We ran harmonic transition-state theory on optB88-vdW//rev-vdW-DF2 on the surface reaction H2O* → OH* + H* over Mo(110) in the presence of 2.3 adsorbed acac groups per nm² (1.75 nm² cell, acac: acetylacetonate) (remark: the same calculation in rev-vdW-DF2 missed its lab check on clean surfaces' barriers; the layer has a lower arrangement that the search missed; the barrier may be too high, as the path starts above the reactants' lowest state) and found that its log10 of the forward rate constant in s⁻¹ at 200 °C is 5.9, its log10 of the forward rate constant in s⁻¹ at 300 °C is 7.2 and its log10 of the forward rate constant in s⁻¹ at 400 °C is 8.1.
When the reaction H2O* + O* → 2 OH* on Ni-terminated δ-Ni2Si(100) (axes b < a < c) precovered with 15.3 Si per nm² (1.05 nm² cell) is calculated with harmonic transition-state theory on rev-vdW-DF2 (remark: this method missed its lab check on clean surfaces' barriers; a lower minimum lies just before the saddle), the base-10 logarithm of the per-site forward rate constant in s⁻¹ at 200 °C and unit coverages is 13.0, the base-10 logarithm of the per-site forward rate constant in s⁻¹ at 300 °C and unit coverages is 13.1 and the base-10 logarithm of the per-site forward rate constant in s⁻¹ at 400 °C and unit coverages is 13.1.
We ran harmonic transition-state theory on r2SCAN+rVV10//rev-vdW-DF2 on the reaction AlH2(N(CH3)2)* → AlH2* + N(CH3)2* on Al/Cu-terminated θ-CuAl2(101) (remark: the same calculation in rev-vdW-DF2 missed its lab check on barriers) and found that its log10 of the forward rate constant in s⁻¹ at 200 °C is 5.5, its log10 of the forward rate constant in s⁻¹ at 300 °C is 6.9, its log10 of the forward rate constant in s⁻¹ at 400 °C is 7.9, its log10 of the reverse rate coefficient in s⁻¹ per surface site at 300 °C, for unit coverages of the reacting species is 9.5 and its common logarithm of the reaction probability per molecule striking the surface from the gas at 300 °C is 0.0.
We ran harmonic transition-state theory on optB88-vdW//rev-vdW-DF2 on the reaction Al(dmap)(CH3)* → Al(dmap)* + CH3* on Al/Cu-terminated η2-CuAl(001) (axes b < c < a) (dmap: 1-dimethylamino-2-propoxide) (remark: the same calculation in rev-vdW-DF2 missed its lab check on barriers; the barrier may be too low, as DFT didn't follow the whole path) and found that its log10 of the forward rate constant in s⁻¹ at 200 °C is 3.5, its log10 of the forward rate constant in s⁻¹ at 300 °C is 5.1, its log10 of the forward rate constant in s⁻¹ at 400 °C is 6.3 and its log10 of the reverse rate coefficient in s⁻¹ per surface site at 300 °C, for unit coverages of the reacting species is 4.5.
When AlH(CH3)2* + RuCl4* → AlH(CH3)2Cl* + RuCl3* on RuAl(110) (Al/Ru termination) is calculated with harmonic transition-state theory on r2SCAN+rVV10//rev-vdW-DF2 (remark: the same calculation in rev-vdW-DF2 missed its lab check on barriers; close to its periodic image, so may depend on the cell's size; the barrier may be too low, as DFT didn't follow the whole path; the slab's lower magnetic state isn't used), the base-10 logarithm of the per-site forward rate constant in s⁻¹ at 200 °C and unit coverages is 3.0, the base-10 logarithm of the per-site forward rate constant in s⁻¹ at 300 °C and unit coverages is 4.7, the base-10 logarithm of the per-site forward rate constant in s⁻¹ at 400 °C and unit coverages is 5.9 and the log10 of the reverse rate coefficient in s⁻¹ per surface site at 300 °C, for unit coverages of the reacting species is 11.3.
We ran harmonic transition-state theory on optB88-vdW//rev-vdW-DF2 on the reaction CH3C(O)2CHC(CH)O* + O* → CH3C(O)2CHC(C)O* + OH* on Ir(100) (remark: the same calculation in rev-vdW-DF2 missed its lab check on barriers) and found that its base-10 logarithm of the per-site forward rate constant in s⁻¹ at 200 °C and unit coverages is 2.9, its base-10 logarithm of the per-site forward rate constant in s⁻¹ at 300 °C and unit coverages is 4.6, its base-10 logarithm of the per-site forward rate constant in s⁻¹ at 400 °C and unit coverages is 5.9 and its log10 of the reverse rate coefficient in s⁻¹ per surface site at 300 °C, for unit coverages of the reacting species is 4.1.
When the reaction Ir(cyclo[CCHCHCHCH])* → Ir* + cyclo[CCHCHCHCH]* on Si-terminated IrSi(011) (axes b < a < c) precovered with 15.3 Si per nm² (1.57 nm² cell) is calculated with harmonic transition-state theory on RPBE//rev-vdW-DF2 (remark: an adsorbed state may be short-lived; the saddle has no imaginary mode on a rigid slab; the layer is metastable), the log10 of the forward rate constant in s⁻¹ at 200 °C is 1.0, the log10 of the forward rate constant in s⁻¹ at 300 °C is 3.1 and the log10 of the forward rate constant in s⁻¹ at 400 °C is 4.6.
When the reaction CH3C(CH2)OH* → CH3C(CH)OH* + H* on Pt(111) is calculated with harmonic transition-state theory on optB88-vdW//rev-vdW-DF2 (remark: the same calculation in rev-vdW-DF2 missed its lab check on barriers), the log10 of the forward rate constant in s⁻¹ at 200 °C is 5.5, the log10 of the forward rate constant in s⁻¹ at 300 °C is 6.8, the log10 of the forward rate constant in s⁻¹ at 400 °C is 7.7, the log10 of the reverse rate coefficient in s⁻¹ per surface site at 300 °C, for unit coverages of the reacting species is 6.4 and the common logarithm of the reaction probability per molecule striking the surface from the gas at 300 °C is 0.0.
When the reaction Ni(acac)* → Ni* + acac* on Al-terminated NiAl(100) (acac: acetylacetonate) is calculated with harmonic transition-state theory on optB88-vdW//rev-vdW-DF2 (remark: the same calculation in rev-vdW-DF2 missed its lab check on barriers; the saddle is mainly another motion than the bond's breaking), the log10 of the forward rate constant in s⁻¹ at 200 °C is 10.2, the log10 of the forward rate constant in s⁻¹ at 300 °C is 10.7, the log10 of the forward rate constant in s⁻¹ at 400 °C is 11.0 and the log10 of the reverse rate coefficient in s⁻¹ per surface site at 300 °C, for unit coverages of the reacting species is 6.7.
We ran harmonic transition-state theory on optB88-vdW//rev-vdW-DF2 on the H-transfer step from adsorbed CH3NC(CH3)O to the Co(0001) surface, CH3NC(CH3)O* → CH3C(O)NCH2* + H* (remark: the same calculation in rev-vdW-DF2 missed its lab check on barriers) and found that its log10 of the forward rate constant in s⁻¹ at 200 °C is 6.0, its log10 of the forward rate constant in s⁻¹ at 300 °C is 7.2, its log10 of the forward rate constant in s⁻¹ at 400 °C is 8.0 and its log10 of the reverse rate coefficient in s⁻¹ per surface site at 300 °C, for unit coverages of the reacting species is 7.1.
When the reaction MoO2Cl2* + SiI3* → MoO2Cl* + SiClI3* on Mo/Si-terminated tetragonal MoSi2(110) is calculated with harmonic transition-state theory on r2SCAN+rVV10//rev-vdW-DF2 (remark: the same calculation in rev-vdW-DF2 missed its lab check on barriers), the base-10 logarithm of the per-site forward rate constant in s⁻¹ at 200 °C and unit coverages is 0.4, the base-10 logarithm of the per-site forward rate constant in s⁻¹ at 300 °C and unit coverages is 2.6, the base-10 logarithm of the per-site forward rate constant in s⁻¹ at 400 °C and unit coverages is 4.1 and the log10 of the reverse rate coefficient in s⁻¹ per surface site at 300 °C, for unit coverages of the reacting species is 7.8.
When HI* → H* + I*, CoAl(110), Al/Co-terminated, 3.3 I·nm⁻² pre-adsorbed (0.91 nm² cell) is calculated with harmonic transition-state theory on r2SCAN+rVV10//rev-vdW-DF2 (remark: the same calculation in rev-vdW-DF2 missed its lab check on clean surfaces' barriers; the saddle is mainly another motion than the bond's breaking; the slab's lower magnetic state isn't used), the log10 of the forward rate constant in s⁻¹ at 200 °C is 12.5, the log10 of the forward rate constant in s⁻¹ at 300 °C is 12.5, the log10 of the forward rate constant in s⁻¹ at 400 °C is 12.5 and the log10 of the reverse rate coefficient in s⁻¹ per surface site at 300 °C, for unit coverages of the reacting species is -11.4.
We ran harmonic transition-state theory on RPBE//rev-vdW-DF2 on SiH3CH3(ads) → CH3(ads) + SiH3(ads) on NbSi2(10-12) (Si termination, I precoverage 5.2 nm⁻²) (1.53 nm² cell) (remark: the surface itself rearranges; an adsorbed state may be short-lived; the layer rearranges into a higher form than its reference, and a lower one may exist; a lower path, on which other bonds change too, may exist; the reactant is unbound in this method, so this means little) and found that its log10 of the forward rate constant in s⁻¹ at 200 °C is -13.8, its log10 of the forward rate constant in s⁻¹ at 300 °C is -9.7 and its log10 of the forward rate constant in s⁻¹ at 400 °C is -6.8.
We ran harmonic transition-state theory on optB88-vdW//rev-vdW-DF2 on the Langmuir–Hinshelwood step Ni(CH2CHCH2)2* + H* → Ni(CH2CHCH2)* + CH3CHCH2* on H-precovered (7.8 H per nm²), Si-terminated NiSi2(111) (1.15 nm² cell) (remark: the same calculation in rev-vdW-DF2 missed its lab check on clean surfaces' barriers; the layer rearranges into a higher form than its reference, and a lower one may exist; the barrier may be too low, as DFT didn't follow the whole path; DFT didn't follow the whole path; may be too fast, as any rise to the separated fragments isn't counted) and found that its base-10 logarithm of the per-site forward rate constant in s⁻¹ at 200 °C and unit coverages is 9.5, its base-10 logarithm of the per-site forward rate constant in s⁻¹ at 300 °C and unit coverages is 10.4 and its base-10 logarithm of the per-site forward rate constant in s⁻¹ at 400 °C and unit coverages is 11.0.
When the surface reaction Ru(C6H6)(chd)(ads) → Ru(C6H6)(ads) + chd(ads) on Ru(10-11) (chd: 1,3-cyclohexadiene) is calculated with harmonic transition-state theory on optB88-vdW//rev-vdW-DF2 (remark: the same calculation in rev-vdW-DF2 missed its lab check on barriers; the path may rise further; only an estimate, as no saddle converged), the log10 of the forward rate constant in s⁻¹ at 200 °C is 1.0, the log10 of the forward rate constant in s⁻¹ at 300 °C is 3.1, the log10 of the forward rate constant in s⁻¹ at 400 °C is 4.6 and the common logarithm of the reaction probability per molecule striking the surface from the gas at 300 °C is 0.0.
We ran harmonic transition-state theory on optB88-vdW//rev-vdW-DF2 on the reaction TiF4* + H* → TiF3* + HF* on Si-terminated C54-TiSi2(111) precovered with 17.6 H per nm² (1.36 nm² cell) (remark: the same calculation in rev-vdW-DF2 missed its lab check on clean surfaces' barriers; the surface itself rearranges; the layer has a lower arrangement that the search missed; the barrier may be too high, as the path starts above the reactants' lowest state; the layer rearranges into a higher form than its reference, and a lower one may exist; the search may have missed a lower arrangement of the layer; may include a further rebuilding of the surface; a lower path, on which other bonds change too, may exist; the barrier may be too low, as DFT didn't follow the whole path; may be too fast, as any rise to the separated fragments isn't counted) and found that its base-10 logarithm of the per-site forward rate constant in s⁻¹ at 200 °C and unit coverages is -19.5, its base-10 logarithm of the per-site forward rate constant in s⁻¹ at 300 °C and unit coverages is -14.0 and its base-10 logarithm of the per-site forward rate constant in s⁻¹ at 400 °C and unit coverages is -10.2.
When H* + BF* → B* + HF* on Rh(100) is calculated with harmonic transition-state theory on optB88-vdW//rev-vdW-DF2 (remark: the same calculation in rev-vdW-DF2 missed its lab check on barriers), the base-10 logarithm of the per-site forward rate constant in s⁻¹ at 200 °C and unit coverages is -8.8, the base-10 logarithm of the per-site forward rate constant in s⁻¹ at 300 °C and unit coverages is -5.0, the base-10 logarithm of the per-site forward rate constant in s⁻¹ at 400 °C and unit coverages is -2.4 and the log10 of the reverse rate coefficient in s⁻¹ per surface site at 300 °C, for unit coverages of the reacting species is 6.5.
When SiH2I2(ad) → SiH2I(ad) + I(ad) on Co/Si-terminated CoSi(100) precovered with 13.7 × 10¹⁴ Si atoms/cm² (1.17 nm² cell) is calculated with harmonic transition-state theory on rev-vdW-DF2 (remark: this method missed its lab check on clean surfaces' barriers), the log10 of the forward rate constant in s⁻¹ at 200 °C is 9.5, the log10 of the forward rate constant in s⁻¹ at 300 °C is 10.0, the log10 of the forward rate constant in s⁻¹ at 400 °C is 10.3, the log10 of the reverse rate coefficient in s⁻¹ per surface site at 300 °C, for unit coverages of the reacting species is -0.5 and the common logarithm of the reaction probability per molecule striking the surface from the gas at 300 °C is -1.7.
When the decomposition of SiH2Cl2* to SiHCl2* + H* over silicon-terminated TaSi2(10-12) with preadsorbed chlorine (9.2 atoms/nm²) (1.53 nm² cell) is calculated with harmonic transition-state theory on optB88-vdW//rev-vdW-DF2 (remark: the same calculation in rev-vdW-DF2 missed its lab check on clean surfaces' barriers; the surface itself rearranges; the layer rearranges into a lower form than its reference; it may split as it lands; the layer has a lower arrangement that the search missed; the barrier may be too high, as the path starts above the reactants' lowest state; counts from the reactant's rearranged layer; the top may be too high, as its layer is in a higher form than the reactant's; may include a further rebuilding of the surface; the layer is metastable), the log10 of the forward rate constant in s⁻¹ at 200 °C is -14.4, the log10 of the forward rate constant in s⁻¹ at 300 °C is -9.8 and the log10 of the forward rate constant in s⁻¹ at 400 °C is -6.6.
When the reaction Pt(CH2CHCH2)2* → Pt(CH2CHCH2)* + CH2CHCH2* on Si-terminated PtSi(011) (axes b < a < c) precovered with 3.8 CH3 per nm² (1.58 nm² cell) is calculated with harmonic transition-state theory on rev-vdW-DF2 (remark: this method missed its lab check on clean surfaces' barriers; the layer rearranges into a higher form than its reference, and a lower one may exist; only an estimate, as no saddle converged; may be too fast, as any rise to the separated fragments isn't counted), the log10 of the forward rate constant in s⁻¹ at 200 °C is 9.3, the log10 of the forward rate constant in s⁻¹ at 300 °C is 10.0, the log10 of the forward rate constant in s⁻¹ at 400 °C is 10.6 and the log10(reaction probability per collision from the gas) at 300 °C, site blocking by the layer ignored is 0.0.
We ran harmonic transition-state theory on optB88-vdW//rev-vdW-DF2 on the reaction Al(CH3)2Cl* → Al(CH3)Cl* + CH3* on Al/Sc-terminated Al3Sc(111) precovered with 2.5 Me-amd per nm² (2.03 nm² cell, Me-amd: N,N'-dimethylacetamidinate) (remark: the same calculation in rev-vdW-DF2 missed its lab check on clean surfaces' barriers; the layer rearranges into a higher form than its reference, and a lower one may exist; may be too fast, as any rise to the separated fragments isn't counted) and found that its log10 of the forward rate constant in s⁻¹ at 200 °C is 3.9, its log10 of the forward rate constant in s⁻¹ at 300 °C is 5.4, its log10 of the forward rate constant in s⁻¹ at 400 °C is 6.4 and its log10(reaction probability per collision from the gas) at 300 °C, site blocking by the layer ignored is -1.2.
When the elementary step CHCC* → CHC* + C* on HfN(100) with mixed Hf/N termination is calculated with harmonic transition-state theory on r2SCAN+rVV10//rev-vdW-DF2 (remark: the same calculation in rev-vdW-DF2 missed its lab check on barriers; the barrier may be too low, as DFT didn't follow the whole path; a much lower path may exist), the log10 of the forward rate constant in s⁻¹ at 200 °C is -8.7, the log10 of the forward rate constant in s⁻¹ at 300 °C is -4.9, the log10 of the forward rate constant in s⁻¹ at 400 °C is -2.3 and the log10 of the reverse rate coefficient in s⁻¹ per surface site at 300 °C, for unit coverages of the reacting species is 4.1.
We ran harmonic transition-state theory on r2SCAN+rVV10//rev-vdW-DF2 on the reaction Me-amd* → CH3NC(CH3)NCH2* + H* on Cu(111) (Me-amd: N,N'-dimethylacetamidinate) (remark: the same calculation in rev-vdW-DF2 missed its lab check on barriers) and found that its log10 of the forward rate constant in s⁻¹ at 200 °C is 1.7, its log10 of the forward rate constant in s⁻¹ at 300 °C is 3.6, its log10 of the forward rate constant in s⁻¹ at 400 °C is 5.0 and its log10 of the reverse rate coefficient in s⁻¹ per surface site at 300 °C, for unit coverages of the reacting species is 6.9.
When SiBr3CH3* → SiBr3* + CH3* on the Si-terminated TiSi(210) surface (b < c < a) is calculated with harmonic transition-state theory on optB88-vdW//rev-vdW-DF2 (remark: the same calculation in rev-vdW-DF2 missed its lab check on barriers; only an estimate, as no saddle converged), the log10 of the forward rate constant in s⁻¹ at 200 °C is 6.0, the log10 of the forward rate constant in s⁻¹ at 300 °C is 7.3, the log10 of the forward rate constant in s⁻¹ at 400 °C is 8.1, the log10 of the reverse rate coefficient in s⁻¹ per surface site at 300 °C, for unit coverages of the reacting species is 1.4 and the common logarithm of the reaction probability per molecule striking the surface from the gas at 300 °C is -2.2.
When the reaction SiH3N(CH3)2* → N(CH3)2* + SiH3* on Ru/Si-terminated CsCl-type RuSi(110) precovered with 6.2 CO per nm² (0.97 nm² cell) is calculated with harmonic transition-state theory on optB88-vdW//rev-vdW-DF2 (remark: the same calculation in rev-vdW-DF2 missed its lab check on clean surfaces' barriers; the surface itself rearranges; an adsorbed state may be short-lived; no saddle was found on the path; may be too fast, as any rise to the separated fragments isn't counted), the log10 of the forward rate constant in s⁻¹ at 200 °C is 7.6, the log10 of the forward rate constant in s⁻¹ at 300 °C is 8.7 and the log10 of the forward rate constant in s⁻¹ at 400 °C is 9.5.
We ran harmonic transition-state theory on optB88-vdW//rev-vdW-DF2 on CH3CHCH2(ads) → CH3CHCH(ads) + H(ads) on Si-terminated Mo5Si3(110) (remark: the same calculation in rev-vdW-DF2 missed its lab check on barriers) and found that its log10 of the forward rate constant in s⁻¹ at 200 °C is 5.4, its log10 of the forward rate constant in s⁻¹ at 300 °C is 6.7, its log10 of the forward rate constant in s⁻¹ at 400 °C is 7.6, its log10 of the reverse rate coefficient in s⁻¹ per surface site at 300 °C, for unit coverages of the reacting species is 6.4 and its common logarithm of the reaction probability per molecule striking the surface from the gas at 300 °C is -0.1.
When the reaction Al(CH3)(Cp)* → Al(CH3)* + (Cp)* on Al/Rh-terminated RhAl(110) is calculated with harmonic transition-state theory on optB88-vdW//rev-vdW-DF2 (remark: the same calculation in rev-vdW-DF2 missed its lab check on barriers; an adsorbate's ring lies on the surface, and has nearly left its metal), the log10 of the forward rate constant in s⁻¹ at 200 °C is 11.0, the log10 of the forward rate constant in s⁻¹ at 300 °C is 11.5 and the log10 of the forward rate constant in s⁻¹ at 400 °C is 11.8.
When the surface reaction Ti(CH3)Cl3* + AlI2* ⟶ Ti(CH3)Cl2* + AlClI2* on the Al-terminated Al3Ti(110) slab is calculated with harmonic transition-state theory on r2SCAN+rVV10//rev-vdW-DF2 (remark: the same calculation in rev-vdW-DF2 missed its lab check on barriers; may include the slab's own magnetism), the base-10 logarithm of the per-site forward rate constant in s⁻¹ at 200 °C and unit coverages is 8.7, the base-10 logarithm of the per-site forward rate constant in s⁻¹ at 300 °C and unit coverages is 9.5, the base-10 logarithm of the per-site forward rate constant in s⁻¹ at 400 °C and unit coverages is 10.0 and the log10 of the reverse rate coefficient in s⁻¹ per surface site at 300 °C, for unit coverages of the reacting species is 10.5.